{"compound": "Al2AsP", "space_group": "P3m1, no. 156", "system": "(11-20)-oriented surface, slab thickness = 7.8 Å", "method": "DFT (LDA)", "surface formation energy [J/m2]": 0.9}
{"compound": "AuCoAs2", "space_group": "P-3m1, no. 164", "system": "(10-10)-oriented surface, slab thickness = 10.0 Å", "method": "PET-OMat-S (machine-learned potential)", "surface formation energy [J/m2]": 0.6}
{"compound": "ScInN2", "system": "(11-20) film, about 7 Å thick, with yttrium in place of the outermost scandium", "method": "RPBE", "EA [eV]": 2.8}
{"compound": "ZrTiO4", "system": "(100) film, about 8 Å thick, with sulfur in place of the outermost oxygen", "method": "DFT-PBE", "E_vac − E_VBM [eV]": 7.3}
{"compound": "chalcopyrite BeSnAs2", "space_group": "I-42d", "system": "(110) surface, 4.0 Å film", "method": "DFT-r2SCAN", "nearest-neighbor distance averaged over all atoms [Å]": 2.294, "slab thickness between the outermost nuclei [Å]": 2.498, "shortest interatomic distance d_min [Å]": 2.191}
{"compound": "PtCuSn2", "space_group": "P-3m1, no. 164", "system": "(10-10)-oriented surface, slab thickness = 14.1 Å", "method": "DFT (LDA)", "surface formation energy [J/m2]": 1.1}
{"compound": "marcasite-type RuSb2", "system": "(010)-oriented surface, slab thickness = 10.0 Å", "method": "DFT (LDA)", "work function Φ [eV]": 4.8}
{"compound": "CsCl-type ZrOs", "system": "(110)-oriented surface, slab thickness = 13.9 Å", "method": "DFT-r2SCAN", "surface formation energy [J/m2]": 2.5}